Relaxed structures from a DFT study of interstitial Pd in Bi3SbTe6 (R-3m)

They can include metastable forms and reference structures, such as a clean host or a free molecule. Learned potentials proposed many of the starting structures, and made any amorphous part.

A periodic cell (Bi18PdSb6Te36, charge +2), relaxed in r2SCAN+rVV10 with forces of up to 0.12 eV/Å left:
61
Lattice="-4.3691 -2.5225 -10.4233 8.7383 5.045 -10.4233 0 -15.1351 0" pbc="T T T"
Sb 4.361 -7.548 -18.768
Bi 4.389 -0.054 -18.819
Te 2.031 -13.961 -17.098
Te 4.35 -10.023 -17.07
Te 2.234 -6.296 -17.087
Te 4.377 -2.523 -17.042
Te 4.382 -12.602 -14.243
Te 2.24 -8.811 -14.212
Te 6.505 -8.778 -14.2
Te 0 -5.057 -14.23
Te 4.346 -5.085 -14.19
Te 6.593 -1.222 -14.217
Te -0.008 -12.731 -14.141
Te 2.08 -1.206 -14.141
Bi 2.221 -11.344 -12.473
Bi 0.018 -7.584 -12.498
Sb 4.359 -7.55 -12.495
Bi -2.149 -3.828 -12.456
Bi 6.553 -3.76 -12.501
Bi 4.394 0.033 -12.473
Bi 6.579 3.798 -12.502
Bi -2.216 -11.354 -12.428
Bi 2.17 -3.812 -12.433
Sb 0.015 0.01 -12.305
Te 4.382 -10.071 -10.451
Te 6.579 1.265 -10.455
Te -2.208 -13.875 -10.394
Te 0.008 -10.104 -10.424
Te -2.191 -6.297 -10.426
Te 2.185 -6.305 -10.425
Te 6.563 -6.314 -10.424
Te -0.011 -2.541 -10.397
Te 4.364 -2.508 -10.426
Te 2.184 1.262 -10.424
Sb 4.356 2.515 -8.529
Bi -0.025 -12.644 -8.376
Bi -2.183 -8.854 -8.35
Bi 2.201 -8.799 -8.42
Bi 6.518 -8.784 -8.395
Bi 4.352 -5.029 -8.353
Bi 2.148 -1.27 -8.378
Bi 6.587 -1.256 -8.426
Sb 0.011 -5.064 -8.35
Bi -2.206 -1.275 -8.347
Te 2.287 -11.402 -6.706
Te 0.023 -7.528 -6.66
Te 4.379 0.115 -6.707
Te -2.223 -11.388 -6.632
Te 4.372 -7.554 -6.619
Te -2.136 -3.834 -6.649
Te 2.133 -3.802 -6.637
Te -0.01 -0.008 -6.607
Pd 4.368 2.521 -5.218
Te -0.006 -10.088 -3.81
Te 2.135 -6.313 -3.764
Te 0.022 -2.588 -3.779
Te 2.342 1.352 -3.75
Sb 0.007 -5.062 -2.078
Bi -0.019 -12.559 -2.032
Te 0.002 -7.566 -0.002
Te 0.002 0.001 -0.002

A periodic cell (Bi18PdSb6Te36, charge +2, atomic moments summing to 1.4 μB), relaxed in r2SCAN+rVV10 with forces of up to 0.11 eV/Å left:
61
Lattice="-4.3691 -2.5225 -10.4233 8.7383 5.045 -10.4233 0 -15.1351 0" pbc="T T T"
Sb 4.347 -7.558 -18.783
Bi 4.391 -0.038 -18.821
Te 4.346 -10.028 -17.07
Te 2.235 -6.303 -17.101
Te 2.092 1.208 -17.126
Te 4.377 -2.524 -17.046
Te 4.394 2.538 -14.271
Te -0.017 -12.747 -14.173
Te 2.247 -8.799 -14.195
Te 6.513 -8.778 -14.203
Te 0.002 -5.06 -14.226
Te 4.349 -5.087 -14.174
Te 2.063 -1.206 -14.175
Te 6.608 -1.22 -14.197
Bi 2.241 -11.354 -12.489
Bi 0.018 -7.581 -12.474
Sb 4.373 -7.543 -12.486
Bi -2.159 -3.823 -12.453
Bi 6.555 -3.761 -12.476
Bi 4.395 0.052 -12.489
Bi 6.574 3.797 -12.509
Bi -2.22 -11.359 -12.443
Bi 2.164 -3.81 -12.446
Sb -0.004 -0.002 -12.322
Te 4.365 -10.082 -10.467
Te 6.559 1.255 -10.469
Te -2.188 -13.866 -10.38
Te 0.011 -10.11 -10.424
Te -2.179 -6.317 -10.425
Te 2.185 -6.306 -10.425
Te 6.549 -6.295 -10.424
Te 0.006 -2.53 -10.382
Te 4.36 -2.502 -10.425
Te 2.185 1.262 -10.424
Sb 4.376 2.525 -8.519
Bi -0.025 -12.663 -8.36
Bi -2.186 -8.85 -8.374
Bi 2.208 -8.801 -8.405
Bi 6.53 -8.789 -8.397
Sb -0.004 -5.068 -8.362
Bi 4.352 -5.031 -8.376
Bi 2.13 -1.258 -8.361
Bi 6.591 -1.253 -8.408
Bi -2.204 -1.273 -8.34
Te -2.238 -11.39 -6.652
Te 2.306 -11.404 -6.673
Te 0.021 -7.525 -6.677
Te 2.124 -3.812 -6.654
Te 4.388 0.133 -6.674
Te 4.369 -7.552 -6.624
Te -2.143 -3.834 -6.647
Te -0.023 -0.015 -6.578
Pd 4.369 2.522 -5.214
Te -0.008 -10.087 -3.804
Te 0.024 -2.582 -3.779
Te 2.135 -6.308 -3.748
Te 2.28 1.316 -3.721
Sb 0.023 -5.053 -2.065
Bi -0.021 -12.574 -2.03
Te 0 -7.567 -0.002
Te 0.001 0 -0.002

A periodic cell (Bi18PdSb6Te36, charge +4), relaxed in r2SCAN+rVV10:
61
Lattice="-4.3691 -2.5225 -10.4233 8.7383 5.045 -10.4233 0 -15.1351 0" pbc="T T T"
Sb 4.338 -7.535 -18.778
Bi 4.408 -0.037 -18.817
Te 2.06 -13.944 -17.137
Te 4.329 -10.011 -17.065
Te 2.224 -6.281 -17.113
Te 4.39 -2.527 -17.063
Te 4.416 -12.583 -14.307
Te 0 -12.777 -14.151
Te 2.267 -8.785 -14.196
Te 6.51 -8.753 -14.209
Te 0 -5.066 -14.211
Te 4.327 -5.067 -14.159
Te 6.63 -1.212 -14.198
Te 2.04 -1.179 -14.147
Bi 2.279 -11.347 -12.505
Bi 0.018 -7.607 -12.461
Sb 4.36 -7.526 -12.493
Bi -2.168 -3.836 -12.459
Bi 6.528 -3.749 -12.462
Bi 4.42 0.082 -12.506
Bi 6.594 3.808 -12.53
Bi -2.233 -11.373 -12.433
Bi 2.141 -3.814 -12.431
Sb 0.004 -15.131 -12.254
Te 4.372 -10.065 -10.503
Te 6.578 1.252 -10.503
Te 0.024 -10.13 -10.425
Te -2.178 -6.317 -10.424
Te 2.185 -6.306 -10.425
Te 6.548 -6.295 -10.425
Te 4.348 -2.48 -10.425
Te 2.185 1.262 -10.424
Te -2.207 -13.861 -10.347
Te -0.002 -2.547 -10.345
Sb 4.367 2.52 -8.587
Bi -2.158 -8.864 -8.387
Bi 2.229 -8.796 -8.42
Bi 6.54 -8.775 -8.392
Sb 0.01 -5.085 -8.354
Bi 4.351 -5.005 -8.39
Bi 6.606 -1.238 -8.42
Bi -0.048 -12.692 -8.344
Bi -2.222 -1.283 -8.32
Bi 2.091 -1.265 -8.345
Te -2.26 -11.401 -6.65
Te 2.331 -11.43 -6.7
Te 0.043 -7.544 -6.689
Te 2.105 -3.828 -6.651
Te 4.371 0.164 -6.698
Te 4.372 -7.546 -6.641
Te -2.141 -3.859 -6.641
Te -0.045 -0.027 -6.545
Pd 4.369 2.521 -5.212
Te -0.019 -10.085 -3.786
Te 0.044 -2.6 -3.785
Te 2.145 -6.33 -3.738
Te 2.31 1.334 -3.71
Sb 0.031 -5.076 -2.07
Bi -0.039 -12.575 -2.033
Te 0.001 -7.567 -0.001
Te 0.001 0 -0.002

A periodic cell (Bi18PdSb6Te36), relaxed in r2SCAN+rVV10:
61
Lattice="-4.3691 -2.5225 -10.4233 8.7383 5.045 -10.4233 0 -15.1351 0" pbc="T T T"
Sb 4.371 -7.583 -18.813
Bi 4.367 -0.037 -18.82
Te 4.371 -10.029 -17.098
Te 2.253 -6.339 -17.105
Te 2.133 1.23 -17.084
Te 4.367 -2.527 -17.028
Te -0.032 -12.696 -14.205
Te 2.231 -8.81 -14.182
Te 6.505 -8.798 -14.174
Te 0.007 -5.051 -14.247
Te 4.369 -5.118 -14.171
Te 2.099 -1.243 -14.204
Te 6.588 -1.229 -14.184
Te 4.373 2.524 -14.236
Bi 2.201 -11.357 -12.469
Bi -2.207 -11.333 -12.45
Bi 6.554 -11.349 -12.468
Bi 0.008 -7.554 -12.483
Sb 4.384 -7.578 -12.454
Bi -2.152 -3.8 -12.455
Bi 2.19 -3.812 -12.454
Bi 6.57 -3.782 -12.484
Bi 4.37 0.018 -12.469
Sb 0 -15.134 -12.437
Te -2.173 -13.868 -10.421
Te 0.001 -10.09 -10.425
Te 4.361 -10.091 -10.428
Te -2.186 -6.303 -10.427
Te 2.186 -6.306 -10.425
Te 6.557 -6.308 -10.424
Te 0.011 -2.517 -10.421
Te 4.369 -2.521 -10.425
Te 2.187 1.264 -10.421
Te 6.545 1.256 -10.429
Bi -0.002 -12.63 -8.379
Bi -2.203 -8.83 -8.367
Bi 2.18 -8.799 -8.399
Bi 6.522 -8.813 -8.394
Bi 4.361 -5.058 -8.368
Sb -0.015 -5.038 -8.393
Bi -2.185 -1.262 -8.379
Bi 2.168 -1.256 -8.382
Bi 6.578 -1.28 -8.405
Sb 4.372 2.519 -8.389
Te -2.22 -11.38 -6.664
Te 0.001 -7.493 -6.681
Te -2.133 -3.812 -6.675
Te 2.139 -3.802 -6.667
Te 2.267 -11.362 -6.641
Te 4.363 -7.559 -6.604
Te -0.001 -0.001 -6.613
Te 4.402 0.075 -6.645
Pd 4.374 -12.605 -5.229
Te 2.25 -13.833 -3.758
Te 0.001 -10.087 -3.822
Te 2.119 -6.274 -3.747
Te -0.002 -2.581 -3.75
Bi 0.004 -12.578 -2.03
Sb -0.002 -5.029 -2.034
Te 0 -7.567 -0.002
Te 0.001 0.001 -0.001

A periodic cell (Bi18PdSb6Te36, charge +1, atomic moments summing to 0.7 μB), relaxed in r2SCAN+rVV10 with forces of up to 0.10 eV/Å left:
61
Lattice="-4.3691 -2.5225 -10.4233 8.7383 5.045 -10.4233 0 -15.1351 0" pbc="T T T"
Sb 4.357 -7.563 -18.785
Bi 4.378 -0.044 -18.82
Te 4.356 -10.026 -17.079
Te 2.24 -6.313 -17.093
Te 2.079 1.2 -17.103
Te 4.37 -2.524 -17.035
Te -0.022 -12.718 -14.169
Te 2.232 -8.808 -14.199
Te 6.507 -8.785 -14.193
Te 0.005 -5.053 -14.236
Te 4.354 -5.095 -14.18
Te 2.086 -1.224 -14.17
Te 6.593 -1.227 -14.201
Te 4.375 2.527 -14.246
Bi 2.209 -11.353 -12.478
Bi 0.016 -7.568 -12.487
Sb 4.372 -7.554 -12.484
Bi -2.148 -3.814 -12.454
Bi 6.566 -3.769 -12.49
Bi 4.38 0.024 -12.477
Bi 6.568 3.793 -12.497
Bi -2.21 -11.347 -12.436
Bi 2.178 -3.806 -12.439
Sb 0.001 0.001 -12.346
Te -2.192 -13.874 -10.405
Te 0.005 -10.1 -10.424
Te 4.374 -10.083 -10.443
Te -2.185 -6.304 -10.425
Te 2.185 -6.306 -10.425
Te 6.556 -6.306 -10.425
Te -0.003 -2.529 -10.406
Te 4.366 -2.512 -10.425
Te 2.185 1.262 -10.424
Te 6.563 1.263 -10.444
Sb 4.37 2.521 -8.496
Bi -0.01 -12.636 -8.372
Bi -2.195 -8.841 -8.36
Bi 2.193 -8.805 -8.412
Bi 6.518 -8.798 -8.397
Sb -0.002 -5.058 -8.363
Bi 4.355 -5.044 -8.363
Bi -2.197 -1.269 -8.352
Bi 2.161 -1.259 -8.372
Bi 6.581 -1.264 -8.415
Te 2.283 -11.386 -6.679
Te 0.016 -7.516 -6.669
Te -2.137 -3.827 -6.657
Te 4.394 0.104 -6.679
Te -2.223 -11.383 -6.649
Te 4.365 -7.558 -6.613
Te 2.139 -3.803 -6.65
Te -0.005 -0.004 -6.602
Pd 4.369 2.522 -5.216
Te 0 -10.087 -3.816
Te 2.131 -6.298 -3.756
Te 0.015 -2.585 -3.77
Te 2.294 1.324 -3.745
Sb 0.013 -5.048 -2.063
Bi -0.007 -12.568 -2.03
Te 0.001 -7.566 -0.002
Te 0.001 0.001 -0.002

A periodic cell (Bi18PdSb6Te36, charge +3, atomic moments summing to 0.7 μB), relaxed in r2SCAN+rVV10 with forces of up to 0.11 eV/Å left:
61
Lattice="-4.3691 -2.5225 -10.4233 8.7383 5.045 -10.4233 0 -15.1351 0" pbc="T T T"
Sb 4.347 -7.541 -18.766
Bi 4.4 -0.043 -18.817
Te 4.339 -10.025 -17.062
Te 2.228 -6.287 -17.094
Te 4.385 -2.521 -17.052
Te 2.047 1.183 -17.125
Te 4.402 -12.592 -14.271
Te -0.004 -12.761 -14.15
Te 2.25 -8.801 -14.21
Te 6.514 -8.769 -14.214
Te -0.003 -5.065 -14.22
Te 4.337 -5.071 -14.18
Te 2.057 -1.19 -14.153
Te 6.609 -1.214 -14.21
Bi 2.251 -11.347 -12.49
Bi 6.583 -11.332 -12.519
Bi 0.02 -7.594 -12.48
Sb 4.358 -7.535 -12.504
Bi -2.159 -3.834 -12.456
Bi 6.545 -3.752 -12.483
Bi 4.404 0.057 -12.49
Bi -2.226 -11.367 -12.436
Bi 2.153 -3.81 -12.438
Sb 0.005 0.002 -12.281
Te 4.375 -10.07 -10.475
Te 6.572 1.258 -10.476
Te -2.201 -13.869 -10.373
Te 0.014 -10.116 -10.424
Te -2.181 -6.312 -10.424
Te 2.186 -6.305 -10.425
Te 6.551 -6.299 -10.425
Te -0.003 -2.543 -10.374
Te 4.356 -2.496 -10.425
Te 2.185 1.262 -10.424
Sb 4.364 2.52 -8.564
Bi -0.035 -12.668 -8.359
Bi -2.174 -8.859 -8.367
Bi 2.219 -8.8 -8.413
Bi 6.53 -8.779 -8.395
Bi 4.35 -5.018 -8.368
Bi 2.12 -1.265 -8.359
Bi 6.598 -1.245 -8.415
Sb 0.012 -5.078 -8.343
Bi -2.212 -1.279 -8.331
Te 2.311 -11.42 -6.696
Te 0.034 -7.541 -6.67
Te 4.375 0.148 -6.697
Te -2.238 -11.395 -6.638
Te 4.375 -7.548 -6.629
Te -2.144 -3.842 -6.636
Te 2.12 -3.811 -6.639
Te -0.031 -0.02 -6.578
Pd 4.369 2.523 -5.214
Te -0.014 -10.09 -3.799
Te 2.143 -6.324 -3.755
Te 0.031 -2.586 -3.789
Te 2.324 1.341 -3.724
Sb 0.024 -5.07 -2.081
Bi -0.03 -12.569 -2.033
Te 0 -7.566 -0.001
Te 0.001 0.001 -0.002

A periodic cell (Bi18PdSb6Te36, charge +3, atomic moments summing to 2 μB), relaxed in r2SCAN+rVV10:
61
Lattice="-4.3691 -2.5225 -10.4233 8.7383 5.045 -10.4233 0 -15.1351 0" pbc="T T T"
Sb 4.338 -7.555 -18.787
Bi 4.401 -0.048 -18.819
Te 2.069 -13.937 -17.16
Te 4.337 -10.025 -17.082
Te 2.243 -6.316 -17.092
Te 4.374 -2.533 -17.036
Te 4.395 -12.594 -14.269
Te 2.256 -8.788 -14.198
Te 6.515 -8.767 -14.188
Te 0.008 -5.052 -14.236
Te 4.352 -5.098 -14.182
Te 6.625 -1.221 -14.198
Te -0.004 -12.753 -14.145
Te 2.061 -1.195 -14.147
Bi 2.253 -11.332 -12.486
Bi 0.023 -7.585 -12.479
Sb 4.374 -7.532 -12.486
Bi -2.158 -3.837 -12.453
Bi 6.549 -3.754 -12.481
Bi 4.419 0.052 -12.488
Bi 6.585 3.802 -12.506
Bi -2.224 -11.351 -12.444
Bi 2.165 -3.818 -12.446
Sb 0.004 0.003 -12.284
Te 4.363 -10.082 -10.47
Te 6.556 1.253 -10.469
Te -2.186 -13.865 -10.38
Te 0.007 -10.101 -10.424
Te -2.184 -6.307 -10.423
Te 2.185 -6.306 -10.424
Te 6.554 -6.305 -10.426
Te 0.008 -2.529 -10.38
Te 4.364 -2.511 -10.426
Te 2.185 1.262 -10.425
Sb 4.366 2.521 -8.563
Bi -0.049 -12.663 -8.362
Bi -2.179 -8.858 -8.368
Bi 2.206 -8.794 -8.404
Bi 6.528 -8.774 -8.397
Sb -0.004 -5.079 -8.362
Bi 4.348 -5.026 -8.37
Bi 2.118 -1.278 -8.363
Bi 6.595 -1.26 -8.406
Bi -2.214 -1.278 -8.343
Te 2.309 -11.416 -6.702
Te 0.018 -7.514 -6.668
Te -2.145 -3.844 -6.66
Te 2.115 -3.823 -6.652
Te 4.375 0.141 -6.703
Te -2.256 -11.392 -6.649
Te 4.363 -7.559 -6.613
Te -0.024 -0.017 -6.58
Pd 4.37 2.523 -5.213
Te -0.003 -10.079 -3.812
Te 2.129 -6.295 -3.758
Te 0.034 -2.586 -3.768
Te 2.302 1.326 -3.689
Sb 0.032 -5.057 -2.062
Bi -0.031 -12.564 -2.031
Te 0.001 -7.567 -0.002
Te 0.001 0.001 -0.001

A periodic cell (Bi18PdSb6Te36, charge +3, atomic moments summing to 0.7 μB), relaxed in r2SCAN+rVV10:
61
Lattice="-4.3691 -2.5225 -10.4233 8.7383 5.045 -10.4233 0 -15.1351 0" pbc="T T T"
Sb 4.287 -7.603 -18.834
Bi 4.376 0.005 -18.844
Te 4.36 -10.029 -17.078
Te 2.216 -6.363 -17.089
Te 2.145 1.169 -17.094
Te 4.41 -2.564 -17.044
Pd 6.535 -3.807 -15.656
Te 0.021 -5.023 -14.285
Te 4.39 2.475 -14.263
Te -0.019 -12.699 -14.208
Te 2.287 -8.801 -14.203
Te 6.472 -8.819 -14.157
Te 4.473 -5.07 -14.201
Te 6.619 -1.32 -14.179
Te 2.11 -1.237 -14.168
Sb -0.019 -15.109 -12.474
Bi 2.214 -11.402 -12.529
Bi -2.162 -11.329 -12.469
Bi 0.042 -7.542 -12.524
Bi -2.19 -3.757 -12.543
Bi 2.172 -3.769 -12.493
Bi 4.354 -0.008 -12.46
Bi 6.556 3.736 -12.482
Sb 4.388 -7.643 -12.421
Bi 6.572 -3.795 -12.339
Te 0.008 -10.106 -10.483
Te 4.355 -10.065 -10.455
Te -2.191 -6.288 -10.5
Te -2.206 -13.866 -10.441
Te 2.179 -6.315 -10.434
Te 6.552 -6.343 -10.369
Te 0.007 -2.568 -10.42
Te 4.348 -2.52 -10.386
Te 8.73 -2.53 -10.434
Te 2.175 1.249 -10.437
Te 6.561 1.233 -10.43
Bi -2.215 -8.837 -8.531
Sb -0.025 -4.999 -8.46
Bi -2.2 -16.37 -8.385
Bi 0.016 -12.623 -8.413
Bi 2.187 -8.856 -8.384
Bi 4.319 -5.091 -8.351
Bi 6.523 -1.306 -8.393
Sb 4.375 2.473 -8.392
Bi 6.55 -8.874 -8.329
Bi 2.144 -1.239 -8.339
Te 2.243 -11.392 -6.701
Te -2.261 -11.31 -6.697
Te -0.112 -7.564 -6.685
Te -2.115 -3.82 -6.718
Te 2.073 -3.839 -6.671
Te 4.372 0.066 -6.659
Te -0.035 -15.106 -6.611
Te 4.341 -7.608 -6.589
Te 2.205 -13.804 -3.777
Te -0.057 -10.068 -3.824
Te 2.145 -6.274 -3.779
Te -0.001 -2.601 -3.789
Bi -0.016 -12.634 -2.029
Sb 0.074 -5.027 -2.04
Te -0.006 -0.013 -0.014

A periodic cell (Bi18PdSb6Te36, charge +2), relaxed in r2SCAN+rVV10:
61
Lattice="-4.3691 -2.5225 -10.4233 8.7383 5.045 -10.4233 0 -15.1351 0" pbc="T T T"
Bi 4.354 -0.022 -18.922
Sb 4.35 -7.544 -18.802
Te 4.375 -10.016 -17.113
Te 2.264 -6.33 -17.073
Te 2.173 1.199 -17.115
Te 4.368 -2.487 -17.05
Pd 4.366 -0.002 -15.644
Te 0.033 -5.03 -14.265
Te -0.012 -12.68 -14.153
Te 2.261 -8.832 -14.19
Te 6.48 -8.806 -14.204
Te 4.368 -5.113 -14.165
Te 2.241 -1.156 -14.208
Te 6.563 -1.196 -14.158
Te 4.368 2.486 -14.222
Bi -2.207 -11.325 -12.486
Bi 0.013 -7.57 -12.523
Sb 4.392 -7.588 -12.482
Bi -2.142 -3.764 -12.506
Bi 2.21 -3.792 -12.476
Bi 6.576 3.783 -12.471
Sb -0.03 -15.078 -12.413
Bi 2.176 -11.347 -12.431
Bi 6.561 -3.799 -12.439
Bi 4.383 0.021 -12.342
Te -2.148 -6.308 -10.46
Te -2.159 -13.906 -10.446
Te 2.147 -13.869 -10.395
Te 0 -10.089 -10.426
Te 4.377 -10.105 -10.425
Te 2.159 -6.273 -10.409
Te 6.554 -6.305 -10.427
Te 0.001 -2.523 -10.43
Te 4.363 -2.542 -10.397
Te 8.732 -2.503 -10.429
Te 6.553 1.262 -10.427
Bi -2.209 -16.388 -8.379
Bi 2.208 -8.853 -8.369
Bi -2.175 -8.831 -8.425
Bi 6.551 -8.812 -8.417
Sb 0.029 -5.107 -8.447
Bi 6.532 -1.262 -8.385
Sb 4.332 2.495 -8.404
Bi -0.016 -12.609 -8.329
Bi 4.378 -5.076 -8.332
Bi 2.143 -1.281 -8.35
Te -2.259 -11.346 -6.663
Te 0.013 -7.5 -6.7
Te 2.107 -3.841 -6.66
Te 4.364 0.062 -6.665
Te -0.03 -15.15 -6.589
Te 2.248 -11.387 -6.646
Te 4.39 -7.6 -6.605
Te -2.239 -3.886 -6.643
Te 2.258 -13.815 -3.772
Te -0.015 -10.054 -3.828
Te 2.117 -6.268 -3.785
Te 0.005 -2.586 -3.768
Bi -0.009 -12.58 -2.094
Sb 0.033 -5.017 -2.028
Te 0.009 -15.114 -0.034

A periodic cell (Bi18PdSb6Te36, charge +1, atomic moments summing to 0.7 μB), relaxed in r2SCAN+rVV10:
61
Lattice="-4.3691 -2.5225 -10.4233 8.7383 5.045 -10.4233 0 -15.1351 0" pbc="T T T"
Sb 4.329 -7.598 -18.857
Bi 4.341 -0.025 -18.81
Te 4.347 -10.032 -17.124
Te 2.232 -6.351 -17.111
Te 4.358 -2.543 -17.064
Te 2.089 1.207 -17.122
Te 4.368 -12.601 -14.28
Te -0.032 -5.038 -14.272
Te -0.023 -12.679 -14.216
Te 2.233 -8.787 -14.211
Te 6.54 -8.758 -14.216
Te 4.342 -5.112 -14.192
Te 6.592 -1.255 -14.21
Te 2.089 -1.231 -14.224
Sb -0.005 -15.119 -12.485
Bi -2.194 -11.356 -12.498
Bi 2.196 -11.343 -12.518
Bi -0.015 -7.55 -12.525
Bi -2.196 -3.809 -12.474
Bi 2.147 -3.776 -12.512
Bi 6.527 -3.775 -12.46
Bi 4.353 0.007 -12.532
Bi 6.55 3.769 -12.491
Sb 4.334 -7.522 -12.446
Te -2.206 -13.878 -10.456
Te -0.022 -10.083 -10.475
Te 4.346 -10.092 -10.454
Te -2.208 -6.311 -10.456
Te 2.177 -6.327 -10.465
Te -0.029 -2.518 -10.457
Te 4.345 -2.525 -10.456
Te 8.72 -2.534 -10.454
Te 2.177 1.249 -10.482
Te 6.517 -6.304 -10.428
Te 6.511 1.273 -10.443
Te 8.717 5.031 -10.435
Bi -0.031 -12.634 -8.499
Sb 4.362 2.469 -8.469
Bi -2.216 -16.398 -8.413
Bi -2.216 -8.817 -8.434
Bi 2.14 -8.825 -8.411
Bi 6.498 -8.85 -8.391
Bi 4.334 -5.063 -8.379
Sb -0.042 -5.039 -8.421
Bi 2.164 -1.28 -8.445
Bi 6.546 -1.285 -8.397
Te -2.21 -11.4 -6.696
Te 2.147 -11.426 -6.689
Te -0.023 -7.497 -6.711
Te -2.136 -3.815 -6.694
Te 2.096 -3.804 -6.704
Te 4.351 0.055 -6.724
Te -0.012 -15.112 -6.645
Te 4.325 -7.586 -6.628
Pd -0.041 -12.591 -5.234
Te 2.166 -13.834 -3.788
Te -0.032 -10.114 -3.845
Te 2.09 -6.287 -3.796
Te -0.024 -2.601 -3.77
Sb -0.009 -5.065 -2.074
Bi -0.011 -12.596 -1.996

A periodic cell (Bi18PdSb6Te36), relaxed in r2SCAN+rVV10:
61
Lattice="-4.3691 -2.5225 -10.4233 8.7383 5.045 -10.4233 0 -15.1351 0" pbc="T T T"
Sb 4.399 -7.579 -18.793
Bi 4.383 -0.02 -18.777
Te 4.41 -10.023 -17.068
Te 2.282 -6.347 -17.076
Te 2.149 1.223 -17.081
Te 4.379 -2.528 -17.013
Te 0.023 -12.689 -14.159
Te 0.001 -5.051 -14.243
Te 4.385 -5.115 -14.16
Te 2.154 -1.23 -14.154
Te 4.413 2.528 -14.214
Te 2.266 -8.796 -14.143
Te 6.519 -8.785 -14.147
Te 6.649 -1.227 -14.145
Bi -2.154 -11.364 -12.451
Bi 2.24 -11.361 -12.456
Bi 6.599 -3.78 -12.456
Bi 0.044 -7.577 -12.418
Sb 4.404 -7.559 -12.426
Bi -2.147 -3.793 -12.432
Bi 2.21 -3.78 -12.449
Sb 0.043 0.001 -12.424
Bi 4.413 0.017 -12.449
Bi 6.586 3.801 -12.435
Te -2.151 -13.88 -10.401
Te -4.339 -10.086 -10.407
Te 0.028 -10.091 -10.401
Te 4.398 -10.094 -10.402
Te -2.146 -6.311 -10.384
Te 2.209 -6.301 -10.398
Te 6.585 -6.308 -10.402
Te -4.338 -2.518 -10.391
Te 0.026 -2.527 -10.406
Te 4.394 -2.532 -10.415
Te 2.203 1.261 -10.421
Te 6.581 1.259 -10.403
Bi 0.015 -12.607 -8.381
Sb 4.371 -12.606 -8.403
Bi -2.181 -8.82 -8.35
Bi 6.568 -8.839 -8.354
Sb 0.013 -5.052 -8.379
Bi 4.408 -5.075 -8.373
Bi -2.15 -1.268 -8.355
Bi 2.2 -1.262 -8.39
Bi 6.578 -1.279 -8.371
Bi 2.214 -8.821 -8.349
Te -2.205 -11.385 -6.656
Te 2.268 -11.378 -6.657
Te 4.4 -7.567 -6.589
Te 0.037 -7.493 -6.643
Te -2.098 -3.815 -6.647
Te 2.18 -3.776 -6.627
Te 0.057 0 -6.565
Te 4.375 0.049 -6.645
Pd 2.203 -1.274 -5.187
Te 0.031 -10.091 -3.789
Te 2.24 1.249 -3.756
Te 2.16 -6.287 -3.723
Te 0.043 -2.578 -3.745
Bi 0.024 -12.585 -2.001
Sb 0.059 -5.058 -1.978

A periodic cell (Bi18PdSb6Te36), relaxed in r2SCAN+rVV10 with forces of up to 0.11 eV/Å left:
61
Lattice="-4.3691 -2.5225 -10.4233 8.7383 5.045 -10.4233 0 -15.1351 0" pbc="T T T"
Sb 4.362 -7.518 -18.935
Bi 4.354 0.047 -18.707
Te 2.264 -6.325 -17.124
Te 4.377 -9.909 -17.004
Te 4.356 -2.51 -17.005
Te 2.025 1.169 -17.022
Pd 4.37 2.512 -16.909
Te 0.005 -5.045 -14.254
Te -0.006 -12.661 -14.164
Te 4.358 -12.616 -14.183
Te 2.216 -8.791 -14.164
Te 6.506 -8.798 -14.205
Te 4.36 -5.107 -14.184
Te 2.142 -1.237 -14.164
Te 6.6 -1.25 -14.168
Sb -0.002 -15.133 -12.484
Bi -2.194 -11.368 -12.459
Sb 4.385 -7.566 -12.489
Bi -0.02 -7.534 -12.463
Bi -2.163 -3.78 -12.477
Bi 2.166 -3.782 -12.464
Bi 6.575 -3.815 -12.464
Bi 6.577 3.798 -12.459
Bi 2.184 -11.315 -12.417
Bi 4.401 -0.015 -12.418
Te -2.184 -13.892 -10.428
Te -0.015 -10.081 -10.413
Te 4.39 -10.08 -10.43
Te -2.202 -6.288 -10.429
Te 2.192 -6.318 -10.431
Te 6.563 -6.328 -10.43
Te -0.014 -2.513 -10.434
Te 4.37 -2.536 -10.416
Te 8.73 -2.508 -10.428
Te 2.16 1.247 -10.42
Te 6.572 1.279 -10.43
Sb 0.038 -5.075 -8.516
Sb 4.295 2.479 -8.512
Bi -0.044 -12.632 -8.368
Bi -2.21 -8.792 -8.364
Bi 2.199 -8.841 -8.375
Bi 4.39 -5.084 -8.368
Bi 2.146 -1.289 -8.37
Bi 6.547 -1.237 -8.376
Bi 6.588 -8.867 -8.286
Bi -2.228 -1.286 -8.27
Te -2.261 -11.357 -6.697
Te 2.241 -11.401 -6.7
Te 0.018 -7.485 -6.7
Te 2.141 -3.847 -6.703
Te 4.353 0.077 -6.7
Te 4.374 -7.578 -6.585
Te -2.02 -3.867 -6.58
Te -0.004 -0.003 -6.577
Te 0.007 -10.089 -3.828
Te 2.122 -6.287 -3.757
Te 0.002 -2.578 -3.782
Te 2.235 1.292 -3.773
Bi 0.015 -12.598 -2.051
Sb 0.005 -5.032 -2.065
Te 0.006 0.002 -0.018
